amorphous indium gallium zinc oxide with an atomic ratio of In:Ga:Zn = 4:2:3, In atom (bonded to 5 O; 3.37 Å from the defect) at an O vacancy (charge +2; the missing O was bonded to 3 In and 1 Ga; nearest metals In at 2.0 Å, In at 2.4 Å, In at 2.7 Å, Ga at 2.9 Å and In at 3.2 Å); LAK on r2SCAN geometries (remark: such values missed their lab check, which had only other elements; a learned potential made the glass); ¹¹⁵In C_Q -252 MHz
amorphous InGaZnO4, In atom (bonded to 5 O; 2.84 Å from the defect) at interstitial H (charge +1; as a hydroxyl; nearest metals Zn at 2.5 Å, Zn at 2.5 Å, In at 2.6 Å, In at 2.8 Å and In at 3.1 Å); r2SCAN (remark: such values missed their lab check, which had only other elements; a learned potential made the glass; includes a lasting rearrangement of the glass); ¹¹⁵In C_Q 253 MHz; electric-field-gradient (EFG) asymmetry η 0.49